{"compound": "amorphous oxide with a metal composition of In:Ga:Zn = 2:1:3", "system": "O atom (neighbours Zn at 1.97 Å (which has 4 O), In at 2.10 Å (5 O), In at 2.13 Å (6 O), Zn at 2.19 Å (5 O)), quenched sample no. 6, free of defects, convolved with a 1 eV broadening function, energies calibrated on the observed peak of ZnO", "method": "LAK with a full core hole on r2SCAN geometries", "remark": "not checked against measurements; a learned potential made the glass", "peak cross-section of the O K-edge absorption (1st of 3 peaks) [Mb]": 1.16, "peak cross-section of the O K-edge absorption (2nd of 3 peaks) [Mb]": 0.71, "peak cross-section of the O K-edge absorption (3rd of 3 peaks) [Mb]": 0.38}
{"compound": "amorphous oxide with a metal composition of In:Ga:Zn = 10:1:1", "system": "O atom (neighbours Ga at 1.85 Å (which has 4 O), Zn at 2.07 Å (5 O), In at 2.12 Å (4 O); 3.01 Å from the defect) at an O vacancy (charge 0; the missing O was bonded to 3 In and 1 Ga; nearest metals Ga at 1.7 Å, In at 1.9 Å, In at 2.4 Å, In at 2.9 Å and In at 3.5 Å), broadened by 1 eV, energy scale aligned to the experimental peak of ZnO", "method": "r2SCAN with half a core hole", "remark": "not checked against measurements; a learned potential made the glass", "peak cross-section of the O K-edge absorption (1st of 3 peaks) [Mb]": 1.11, "peak cross-section of the O K-edge absorption (2nd of 3 peaks) [Mb]": 1.11, "peak cross-section of the O K-edge absorption (3rd of 3 peaks) [Mb]": 0.55}
{"compound": "amorphous In-Ga-O with In:Ga = 3:1", "system": "O atom (neighbours Ga at 1.85 Å (which has 4 O), In at 2.16 Å (5 O), In at 2.24 Å (3 O); 3.08 Å from the defect) at an O vacancy (charge 0; the missing O was bonded to 3 In; nearest metals In at 1.6 Å, In at 2.2 Å, In at 2.6 Å, In at 2.8 Å and Ga at 3.0 Å), broadened by 1 eV, energy scale aligned to the experimental peak of ZnO", "method": "LAK with a full core hole on r2SCAN geometries", "remark": "not checked against measurements; a learned potential made the glass", "peak cross-section of the O K-edge absorption (1st of 4 peaks) [Mb]": 0.98, "peak cross-section of the O K-edge absorption (2nd of 4 peaks) [Mb]": 0.78, "peak cross-section of the O K-edge absorption (3rd of 4 peaks) [Mb]": 0.83, "peak cross-section of the O K-edge absorption (4th of 4 peaks) [Mb]": 0.36}
{"compound": "amorphous In-Zn oxide (In:Zn = 5:1)", "system": "O atom (neighbours Zn at 2.05 Å (which has 4 O), In at 2.09 Å (6 O), In at 2.09 Å (6 O), In at 2.19 Å (6 O)), defect-free, quenched sample 2, 1 eV broadening, energy scale calibrated to ZnO's measured peak", "method": "r2SCAN with a full core hole", "remark": "not checked against measurements; a learned potential made the glass", "peak cross-section of the O K-edge absorption (1st of 3 peaks) [Mb]": 1.01, "peak cross-section of the O K-edge absorption (2nd of 3 peaks) [Mb]": 0.62, "peak cross-section of the O K-edge absorption (3rd of 3 peaks) [Mb]": 0.64}
{"compound": "amorphous InGaZnO4 of low density (5.24 g/cm³)", "system": "O atom (neighbours Zn at 2.00 Å (which has 4 O), In at 2.05 Å (5 O), In at 2.14 Å (5 O), Zn at 2.18 Å (4 O)), defect-free, quenched sample 8, 1 eV broadening, energy scale calibrated to ZnO's measured peak", "method": "r2SCAN with half a core hole", "remark": "not checked against measurements; a learned potential made the glass", "peak cross-section of the O K-edge absorption (1st of 3 peaks) [Mb]": 0.87, "peak cross-section of the O K-edge absorption (2nd of 3 peaks) [Mb]": 1.08, "peak cross-section of the O K-edge absorption (3rd of 3 peaks) [Mb]": 0.46}
{"compound": "amorphous In-Ga-O with In:Ga = 1:1", "system": "O atom (neighbours Ga at 1.87 Å (which has 4 O), Ga at 2.00 Å (5 O), In at 2.11 Å (4 O), In at 2.56 Å (5 O)), quenched sample no. 5, free of defects, convolved with a 1 eV broadening function, energies calibrated on the observed peak of ZnO", "method": "LAK with a full core hole on r2SCAN geometries", "remark": "not checked against measurements; a learned potential made the glass", "peak cross-section of the O K-edge absorption (1st of 2 peaks) [Mb]": 0.81, "peak cross-section of the O K-edge absorption (2nd of 2 peaks) [Mb]": 0.89}
{"compound": "amorphous Ga-Zn oxide (Ga:Zn = 5:1)", "system": "O atom (neighbours Ga at 1.85 Å (which has 4 O), Ga at 1.87 Å (5 O), Zn at 2.08 Å (4 O)), defect-free, quenched sample 2, 1 eV broadening, energy scale calibrated to ZnO's measured peak", "method": "r2SCAN with half a core hole", "remark": "not checked against measurements; a learned potential made the glass", "peak cross-section of the O K-edge absorption (1st of 2 peaks) [Mb]": 1.11, "peak cross-section of the O K-edge absorption (2nd of 2 peaks) [Mb]": 1.36}
{"compound": "amorphous Ga-Zn-O with Ga:Zn = 1:1", "system": "O atom (neighbours Ga at 1.82 Å (which has 4 O), Zn at 1.89 Å (3 O), Ga at 1.89 Å (4 O); 2.89 Å from the defect) at an O vacancy (charge +2; the missing O was bonded to 2 Ga and 2 Zn; nearest metals Ga at 1.9 Å, Zn at 2.2 Å, Zn at 2.3 Å, Ga at 3.3 Å and Zn at 3.6 Å), broadened by 1 eV, energy scale aligned to the experimental peak of ZnO", "method": "r2SCAN with a full core hole", "remark": "not checked against measurements; a learned potential made the glass; includes a lasting rearrangement of the glass", "peak cross-section of the O K-edge absorption (1st of 3 peaks) [Mb]": 0.78, "peak cross-section of the O K-edge absorption (2nd of 3 peaks) [Mb]": 0.99, "peak cross-section of the O K-edge absorption (3rd of 3 peaks) [Mb]": 0.99}
{"compound": "amorphous In-Ga-O with In:Ga = 1:5", "system": "O atom (neighbours Ga at 1.84 Å (which has 4 O), Ga at 1.85 Å (4 O), Ga at 1.97 Å (5 O)), quenched sample no. 1, free of defects, convolved with a 1 eV broadening function, energies calibrated on the observed peak of ZnO", "method": "LAK with a full core hole on r2SCAN geometries", "remark": "not checked against measurements; a learned potential made the glass", "peak cross-section of the O K-edge absorption (1st of 2 peaks) [Mb]": 1.29, "peak cross-section of the O K-edge absorption (2nd of 2 peaks) [Mb]": 0.67}
{"compound": "amorphous Ga-Zn-O with Ga:Zn = 1:5", "system": "O atom (neighbours Zn at 1.92 Å (which has 4 O), Zn at 1.96 Å (4 O), Zn at 2.04 Å (5 O), Zn at 2.07 Å (4 O)), quenched sample no. 3, free of defects, convolved with a 1 eV broadening function, energies calibrated on the observed peak of ZnO", "method": "r2SCAN with a full core hole", "remark": "not checked against measurements; a learned potential made the glass", "peak cross-section of the O K-edge absorption (1st of 2 peaks) [Mb]": 1.05, "peak cross-section of the O K-edge absorption (2nd of 2 peaks) [Mb]": 0.40}